Calculations on FeCo2Al3(101) surface (#123) (10.7-Å-thick slab) with PBEsol yield a N(E) within ~0.2 eV of EF of 0.625 states/eV per atom, a spin polarization near EF of -15.67 % and a maximum atom-resolved spin moment of 1.901 Bohr magnetons.
Calculations on ScHfCoZn(110) surface (#99) (6.7-Å-thick slab) with r2SCAN yield a N(E) within ~0.2 eV of EF of 0.574 states/eV per atom, a spin polarization near EF of 2.05 % and a maximum atom-resolved spin moment of 1.450 Bohr magnetons.
With r2SCAN, we obtain for Zr2Ni2In(110) surface (#65) (11.3-Å-thick slab) a N(E) within ~0.2 eV of EF of 0.770 states/eV per atom.
Calculations on a (001) film of Ti2As (around 14 angstroms thick, outermost titanium swapped out for niobium) with LDA yield a N(E) within ~0.2 eV of EF of 0.657 states/eV per atom.
Calculations on ScTi3(001) surface (#59) (20.9-Å-thick slab) with HSE06 yield a N(E) within ~0.2 eV of EF of 0.755 states/eV per atom.
With r2SCAN+rVV10, we obtain for the (001) surface of YbNi4P2 (P42/mnm) (5.3 Å film) a N(E) within ~0.2 eV of EF of 1.100 states/eV per atom.
Calculations on CaAgGe2(110) surface (#62) (9.2-Å-thick slab) with PBEsol (remark: doubtful) yield a N(E) within ~0.2 eV of EF of 0.343 states/eV per atom.
Calculations on LaCrAs2(11-20) surface (#166) (8.0-Å-thick slab) with HSE06 yield a N(E) within ~0.2 eV of EF of 0.181 states/eV per atom, a spin polarization near EF of 63.10 % and a maximum atom-resolved spin moment of 3.552 Bohr magnetons.
Calculations on InGeTe2(11-20) surface (#166) (6.4-Å-thick slab) with r2SCAN yield a N(E) within ~0.2 eV of EF of 0.321 states/eV per atom.
With r2SCAN, we obtain for Ta4CoSi(100) surface (#97) (12.2-Å-thick slab) a N(E) within ~0.2 eV of EF of 0.791 states/eV per atom.
Calculations on Mn2PtNi9(0001) surface (#164) (12.3-Å-thick slab) with PBEsol yield a N(E) within ~0.2 eV of EF of 1.225 states/eV per atom, a spin polarization near EF of -41.80 % and a maximum atom-resolved spin moment of 3.689 Bohr magnetons.
Calculations on Y3Ge2 (#127) with HSE06 yield a N(E) within ~0.2 eV of EF of 0.680 states/eV per atom.
With r2SCAN+SOC, we obtain for LaPtPdIn(11-20) surface (#187) (11.5-Å-thick slab) (remark: doubtful) a N(E) within ~0.2 eV of EF of 0.483 states/eV per atom.
Calculations on PtNiCu6(010) surface (#12) (9.1-Å-thick slab) with WC (remark: doubtful) yield a N(E) within ~0.2 eV of EF of 0.539 states/eV per atom.
With HSEsol, we obtain for HfTiGe4 (#12) a N(E) within ~0.2 eV of EF of 0.395 states/eV per atom.
Calculations on Ag5SnSe6(010) surface (#12) (11.6-Å-thick slab) with LDA yield a N(E) within ~0.2 eV of EF of 0.484 states/eV per atom.
With HSEsol, we obtain for Pd(0001) surface (#166) (4.5-Å-thick slab) a N(E) within ~0.2 eV of EF of 1.351 states/eV per atom.
Calculations on ZrPdSi(10-10) surface (#189) (17.1-Å-thick slab) with HSE06 yield a N(E) within ~0.2 eV of EF of 0.326 states/eV per atom.
Calculations on a (100) film of Au3SbBi2 (~14 Å thick ({11-20} of the parent hexagonal lattice), outermost Bi replaced by As) with PBEsol yield a N(E) within ~0.2 eV of EF of 0.428 states/eV per atom.
With MS-B86bl, we obtain for a sheet of Hf3TiTe8 (R-3m) (1 layer) (remark: doubtful) a N(E) within ~0.2 eV of EF of 0.230 states/eV per atom.
With HSE06, we obtain for AgZn2Ga(110) surface (#123) (7.2-Å-thick slab) a N(E) within ~0.2 eV of EF of 0.258 states/eV per atom.
With r2SCAN, we obtain for Zr2C(11-20) surface (#166) (6.6-Å-thick slab) a N(E) within ~0.2 eV of EF of 0.886 states/eV per atom.
With TASK, we obtain for MnNiSTe (#160) (remark: doubtful) a N(E) within ~0.2 eV of EF of 0.371 states/eV per atom, a ⟨vF⟩ of 4.773 10⁵ m/s, a spin polarization near EF of 22.81 % and a maximum atom-resolved spin moment of 4.315 Bohr magnetons.
Calculations on VNi2Zn (#123) with LDA yield a N(E) within ~0.2 eV of EF of 0.669 states/eV per atom and a ⟨vF⟩ of 3.789 10⁵ m/s.
With LDA, we obtain for Y2ScGa6(10-10) surface (#191) (12.7-Å-thick slab) a N(E) within ~0.2 eV of EF of 0.536 states/eV per atom.
Calculations on a (0001) film of Ru2Co5 (~14 Å thick ({111} of the parent cubic lattice), outermost Ru replaced by Ir) with HISS yield a N(E) within ~0.2 eV of EF of 0.257 states/eV per atom, a spin polarization near EF of -16.67 % and a maximum atom-resolved spin moment of 2.210 Bohr magnetons.
With LDA, we obtain for the (100) surface of Nb2Pd (I4/mcm) (12.6 Å film) a N(E) within ~0.2 eV of EF of 1.124 states/eV per atom.
With HSE06, we obtain for Hf2PbC MAX phase(11-20) surface (8.3-Å-thick slab) a N(E) within ~0.2 eV of EF of 0.352 states/eV per atom.
Calculations on Hf6Zr2N (#225) with vdW-DF3-opt2 yield a N(E) within ~0.2 eV of EF of 1.086 states/eV per atom.
Calculations on a (0001) film of Fe (around 8 angstroms thick, outermost iron swapped out for nickel) with r2SCAN yield a N(E) within ~0.2 eV of EF of 0.697 states/eV per atom, a spin polarization near EF of -60.72 % and a maximum atom-resolved spin moment of 2.689 Bohr magnetons.
With HSE06, we obtain for BaPdNiZn(11-20) surface (#160) (8.6-Å-thick slab) a N(E) within ~0.2 eV of EF of 0.393 states/eV per atom.
Calculations on Ni4Zn(101) surface (#87) (8.9-Å-thick slab) with PBEsol yield a N(E) within ~0.2 eV of EF of 1.436 states/eV per atom, a spin polarization near EF of -63.08 % and a maximum atom-resolved spin moment of 0.554 Bohr magnetons.